Calculated properties

Task: estimate the HSEsol result for the strontium copper manganese germanide SrCuMnGe2 [I-4m2] (remark: without LO-TO splitting).
Answer: top zone-centre optical mode 235 cm-1